{"compound": "Sc₂Al", "space_group": "P6₃/mmc, #194", "system": "scandium atoms randomly occupying aluminum lattice sites, 5.9 per 100 lattice sites, or 18% of the Al sites", "method": "GGA-PBEsol", "density [g/cm³]": 3.14, "volume change from the perfect crystal with as many sites (uncertain by 0.5 points or more) [%]": 2.4}
{"compound": "P21/c monoclinic Hf₀.₅Zr₀.₅O₂ with 3.12% Al and 3.12% Gd cation-site substitution and 1.56% compensating O-site vacancies", "system": "stress-free, one quasi-random Hf15Zr15AlGdO63 cell", "method": "r2SCAN+rVV10", "density [g/cm³]": 7.851, "effective polar phonon frequency [cm-1]": 343}
{"compound": "ruthenium aluminide (RuAl)", "space_group": "Pm3̄m, #221", "system": "fluorine atoms randomly occupying ruthenium lattice sites, 11.8 per 100 lattice sites, or 24% of the Ru sites", "method": "GGA-PBEsol", "remark": "the lattice partly rebuilt itself on relaxing", "density [g/cm³]": 6.67, "volume change from the perfect crystal with as many sites (uncertain by 0.5 points or more) [%]": 2.6}
{"compound": "Ir", "space_group": "Fm-3m", "system": "randomly placed Mo atoms on Ir sites, 2.9 per 100 lattice sites", "method": "GGA-PBEsol", "density [g/cm³]": 22.3, "volume change from the perfect crystal with as many sites (uncertain by 0.5 points or more) [%]": 0.2}